{"formula": "In2Al3P2As3", "sg": "R3m", "case": "neutral point defect P_As (site 2 of 3), 30-site supercell, all Δμ = 0 relative to the elemental phases", "xc": "PBEsol", "defect formation enthalpy ΔHf [eV]": -0.13}
{"formula": "TiPdSi2", "sg": "Pmn21", "case": "(100) surface plane, t_film = 3.9 Å", "xc": "PBE", "density of states N(E) averaged over approximately EF ± 0.2 eV [states/eV per atom]": 0.808}
{"formula": "InGa4AlP6", "sg": "P3m1", "case": "Ti substituting for Ga (site 1 of 4), 1 in 12", "xc": "optB88-vdW", "net magnetic moment of the simulation cell (spin only) [μ_B]": 1, "maximum atom-resolved spin moment [μ_B]": 0.808}
{"formula": "monoclinic InGaO3", "sg": "C2/m", "case": "(100) surface, 12.7 Å film", "experiment": "bulk InGaO3 (β-Ga2O3 type, C2/m): band gap = 3.3 eV (approximate)", "xc": "LDA", "computed min. direct gap [eV]": 1.804}
{"formula": "TaW3Si8", "sg": "Fmmm", "case": "neutral point defect V_W (site 1 of 2), 24-atom host supercell", "xc": "r2SCAN", "density of states N(E) averaged over approximately EF ± 0.4 eV [states/eV per atom]": 0.281}
{"formula": "HfZr2Ni3Al3", "sg": "Amm2", "case": "(010) surface plane, t_film = 11.8 Å", "xc": "PBE", "density of states N(E) averaged over approximately EF ± 0.2 eV [states/eV per atom]": 0.635}
{"formula": "PtCu2", "sg": "C2/m", "xc": "PBEsol", "density of states N(E) averaged over approximately EF ± 0.2 eV [states/eV per atom]": 0.491}
{"formula": "Al2NP", "sg": "R3m", "case": "point defect Ge_P, with 7.69% germanium", "xc": "HSE06", "maximum atom-resolved spin moment [μ_B]": 0.185}
{"formula": "MgZnSe2", "sg": "P3m1", "case": "point defect Br_Se (next to 1 Mg and 3 Zn), -0.8% (0001) epitaxial strain, dopant fraction 1/18", "xc": "PBE", "remark": "doubtful: it includes the strain energy of another functional's geometry", "substitution energy E_sub [eV]": 1.58}
{"formula": "Fe2CoNi", "sg": "I-4m2", "case": "(100) surface plane, t_film = 6.9 Å", "xc": "PBEsol", "average nearest-neighbor distance [Å]": 2.408, "film thickness measured between the outermost atomic centers [Å]": 5.285, "smallest interatomic separation [Å]": 2.376}
{"formula": "PbBi", "sg": "Fm-3m", "case": "(001) surface plane, t_film = 9.6 Å", "xc": "LDA", "remark": "doubtful", "density of states N(E) averaged over approximately EF ± 0.2 eV [states/eV per atom]": 0.743}
{"formula": "LuYOsAg", "sg": "F-43m", "xc": "PBEsol", "lattice parameter along the a axis [Å]": 6.832, "D_calc [g/cc]": 11.71, "average nearest-neighbor distance [Å]": 2.958, "smallest interatomic separation [Å]": 2.958}